| compound | space group | case | functional | remark | result |
|---|---|---|---|---|---|
| bare Pt(111) | - | O atom (bonded to O, and to Pt of the surface) of intact adsorbed O2, coverage 0.94 per nm² | r2SCAN on r2SCAN+rVV10 geometries | - | ground-state Bader charge of O -0.31 e; net Bader charge of the core-ionized oxygen atom, core-hole charge included -0.26 e; ΔN_Bader of the adsorbate (core-hole state minus ground state, overestimates charge transfer) 0.86 |
| hexagonal Ta2AlC | P6_3/mmc | interstitial Nb | PBEsol on r2SCAN geometries | not checked against measurements; it pushes an atom of Al off its site | solution energy of Nb relative to bulk Nb 2.85 eV |
| amorphous InGaZnO_x (In/Ga/Zn molar ratio 2/1/3) | - | O atom (bonded to 1 In and 3 Zn; 3.44 Å from the defect) at an O vacancy (charge +2; the missing O was bonded to 3 In and 1 Zn; nearest metals In at 2.2 Å, Zn at 2.4 Å, In at 2.4 Å, In at 2.5 Å and Zn at 2.8 Å) | r²SCAN | such values missed their lab check; a learned potential made the glass | nuclear quadrupole coupling constant C_Q of ¹⁷O 2.15 MHz; ηQ 0.79 |
| silicon (100) surface in the 2×1 reconstruction with one hydrogen atom at each end of every dimer | - | etch step (*Si)SiI3 → *SiI + SiI2(g) (SiI2 leaving; once the site has reacted with 2 HI), 1.18 nm² slab model | r2SCAN+rVV10 | may include the relief of strain in an etched pit | interatomic distance between the newly bonded Si and I atoms in the product 2.54 Å |
| surface reaction Al(N(CH3)2)Cl(ads) → AlCl(ads) + N(CH3)2(ads) on aluminum-terminated NiAl(100) | - | - | harmonic transition-state theory on r2SCAN+rVV10//rev-vdW-DF2 | the same calculation in rev-vdW-DF2 missed its lab check on barriers | log10(kf/s⁻¹) at 200 °C 3.1; log10(kf/s⁻¹) at 300 °C 4.9; log10(kf/s⁻¹) at 400 °C 6.2; log10 of the site-normalized backward rate constant in s⁻¹ at unit coverages, 300 °C 3.3 |
| β-gallia | - | Pd-for-Ga substitution, charge -1, spin 1, on the Ga site with 6 O at a mean 2.00 Å, about Cs symmetry, nucleus: Ga with 4 O at 1.79 to 1.87 Å, 3.4 Å from the atom with the most spin, mean of 2 alike | r2SCAN on HSE06 geometries | - | ⁶⁹Ga nuclear quadrupole coupling eQV_zz/h 21.6 MHz; net spin within the atom's Voronoi cell 0.005 electrons |
| Si vacancy defect near the (111) Si/Si3N4 interface | - | 0.7 Å into the Si from interface 1, at a site bonded to 1 N + 3 Si | HSE | one site in one model; the defect moves or rebonds away from this site | net magnetic moment (spin only) in charge state +1 1 Bohr magnetons; shortest N–Si separation across the vacancy, charge state +1 1.77 Å; largest atomic Hirshfeld spin population, on Si, charge state +1 0.47 Bohr magnetons |
| aluminium nitride | - | Zr-for-Al substitution neighboring a Zr-for-Al substitution, charge -1, spin 1/2, about Cs symmetry, nucleus: Zr with 5 N at 2.11 to 2.62 Å, part of the defect and with the most spin | r2SCAN on HSE06 geometries | hardly checked against measurements for such a metal; the orbital term is left out, and may be large; the isotropic part lacks core polarization; in a test radical the isotropic part was over 25% off the all-electron value | ⁹¹Zr anisotropic hyperfine coupling constant b (A∥ = a + 2b) 8.15 MHz |
| aqueous Ge(OH)3-F + HF reaction (Ge-F cleavage) | - | explicit solvation by 3 further H2O, 1 mol dm⁻³ etchant, by an associative mechanism | ωB97M-V/SMD//B3LYP-D4 | this method missed its lab check | gas-phase electronic contribution to ΔG‡ at 25 °C -29.1 kJ/mol; continuum solvation correction ΔΔG_solv to the free-energy barrier at 25 °C -3.2 kJ/mol; ΔZPE‡ at 25 °C 5.8 kJ/mol; thermal enthalpy contribution to the Gibbs free energy of activation at 25 °C -1.9 kJ/mol; activation entropy term −TΔS‡ at 25 °C 54.0 kJ/mol |
| CH3 adsorbed on Si-terminated tetragonal MoSi2(112) precovered with 3.6 (Cp) per nm² | - | lateral cell area: 1.65 nm² | RPBE//rev-vdW-DF2 | the same calculation in rev-vdW-DF2 missed its lab check on clean surfaces; the search may have missed a lower arrangement of the layer | E_ads (negative if bound) -1.66 eV |
| the reaction Rh(EtCp)(chd)* → Rh(cyclo[C(CHCH3)CHCHCHCH])(chd)* + H* on Rh(211) precovered with 1.1 (EtCp) per nm² | - | 1.78 nm² cell, chd: 1,3-cyclohexadiene | rev-vdW-DF2 | DFT didn't follow the whole path | C–H distance in the transition state, breaking bond 1.44 Å; rigid-slab imaginary frequency at the first-order saddle point, given as a positive number 726 cm^-1; net QTAIM charge on the adsorbate in the transition state -0.29 e; E_ZPE(TS) − E_ZPE(IS) -0.17 eV |
| θ-aluminium oxide | - | Si-for-Al substitution neighboring an O-site vacancy, charge 0, spin 1/2, on the Al site with 4 O at a mean 1.77 Å and the O site with 3 Al at a mean 1.79 Å, about C1 symmetry, nucleus: O with 1 Si at 1.70 Å and 2 Al at 1.88 to 1.94 Å, 4.27 Å from the atom with the most spin | PBEsol on HSE06 geometries | - | isotropic hyperfine parameter a for ¹⁷O -42.8 MHz; A_dip(¹⁷O) (A∥ = A_iso + 2A_dip) -4.70 MHz; net spin within the atom's Voronoi cell 0.032 electrons |
| Si2N2O | Cmc21 | Pd migration by the interstitial mechanism, path: the lowest for long-range travel along one line, charge +1 | GGA-PBEsol | a rival form or path lies close; the supercell may bias an open shell's anisotropy; not checked against measurements | rate of change of the diffusion barrier with equibiaxial tensile strain in the (001) plane -85 meV/%; strain coefficient of the migration energy under uniaxial tension along [100] -2 meV/% |
| shorted MFM stack of TiN(110)/o-Hf0.5Zr0.5O2(001) (Pca21)/TiN(110) | - | single-domain ordered-alloy slab with 8 cation planes, rock-salt-structured TiN strained to match it, abrupt contacts, P = 0 for cubic fluorite | LDA on r2SCAN+rVV10 geometries | not checked against measurements | out-of-plane electric field E_film (negative if opposed to the polarization P) -7.5 MV/cm |
| hydroxylated anatase TiO2(001) surface (4.7 terminal OH/nm²) | - | O atom (in F2HOTi; bonded to H and Ti, and to Ti of the surface; donating an H bond to O) of the adsorbed product of the step O-TiF3* + H2O → O-TiF2(OH)* + HF (earlier: TiF4 binds at O-H and loses F as HF), coverage 0.78 × 10¹⁴ cm⁻² | HSE06 ΔSCF on r2SCAN+rVV10 geometries | its lab check passed, but had no case like this; the real surface's full reconstruction is left out; the product may have lower forms | O 1s BE (vs. E_vac of the adsorbate-free surface, one-point calibration to experiment) 536.81 eV; EB(O 1s) − EB(substrate O 1s) 1.06 eV |
| Ir(MeCp)(cod) adsorbed on Ir(100) | - | cod: 1,5-cyclooctadiene | r2SCAN+rVV10//rev-vdW-DF2 | the same calculation in rev-vdW-DF2 missed its lab check on binding energies | harmonic-oscillator adsorption free energy at 10 Pa, 200 °C -0.74 eV; harmonic-oscillator adsorption free energy at 10 Pa, 300 °C -0.45 eV; harmonic-oscillator adsorption free energy at 10 Pa, 400 °C -0.17 eV |